amorphous InGaZnO4 of low density (5.53 g/cm³), O atom (bonded to 1 In and 3 Zn; 3.94 Å from the defect) at an O vacancy holding one H (charge +1; as H on metal; the missing O was bonded to 1 Ga and 2 Zn; nearest metals Zn at 2.1 Å, Ga at 2.2 Å, Zn at 2.5 Å, Zn at 3.3 Å and Ga at 3.8 Å); r²SCAN (remark: such values missed their lab check; a learned potential made the glass; includes a lasting rearrangement of the glass); nuclear quadrupole coupling constant C_Q of ¹⁷O: 1.74 MHz; EFG tensor asymmetry: 0.65